a-SiO2 (4.1 OH/nm²), band of the rock of CH3 bonded to Si (mixed with the antisymmetric Si-C stretch of CH3 bonded to Si; the 3rd highest in wavenumber of 3 such; one mode per cell) at the reacting site after the step O-H* + SiMe3(NC4H8) → O-SiMe2(NC4H8)* + CH4, simulation cell of 1.5 nm² by r2SCAN+rVV10 (remark: such values missed their lab check in r2SCAN+rVV10; one small patch, and a learned potential made the glass; the product may have lower forms) → harmonic vibrational frequency 684 cm-1, ν̃_harm with H replaced by ²H 546 cm-1